Calculated properties

AgO₂Rb (C2/c, no. 15) by r2SCAN+D3(BJ) -> εs 6.1
Al₄As₄GaP (Imm2, no. 44) by DFT (PBEsol) -> εs 11.9
AuRhS2 (R-3m) by DFT (PBEsol) (remark: doubtful) -> εs 15.0
AlBGa₂P₄ (R3m, no. 160), -1.5% biaxial strain parallel to (11-20) by r2SCAN meta-GGA (remark: doubtful) -> εs 10.6
K2TiO3 (Imm2) by DFT (PBEsol) -> εs 12.8
K2NaLiZn2Te4 (C222) by r2SCAN+D3(BJ)-ATM -> εs 12.7
Cd₆S₅Se (P31m, no. 157) by DFT (PBEsol) (remark: doubtful) -> εs 9.9
GeK₂MgSe₄ (I-42m, no. 121), (110) biaxial strain, ε∥ = +3.6%, ε⊥ = 0 by DFT (PBEsol) -> εs 9.6
H₆Na₂Pd (Fm-3m, no. 225), uniaxial [001] strain of +1% by DFT (PBEsol) -> εs 7.6
C₄Si₃Ti (Pmm2, no. 25), (001) biaxial strain, ε∥ = +1%, ε⊥ = 0 by r2SCAN meta-GGA -> εs 13.9
Mg₂O₃Zn (Cc, no. 9), -2.4% biaxial strain parallel to (001) by r2SCAN meta-GGA -> εs 6.2
chalcopyrite AgAlS₂, under 1.5 GPa by AM05 -> εs 8.1
FrAgCu2Se2 (C2/m), +2% biaxial strain in the (010) plane, other dimensions held by r2SCAN+D3(BJ) -> εs 6.5
Lu3TaO7 (C2221) by DFT (PBEsol) -> εs 23.0
Y2In2GaN5 (R-3m) by r2SCAN meta-GGA -> εs 49.4
ClHIK (Pm, no. 6), under 8 GPa by DFT (PBEsol) -> εs 8.2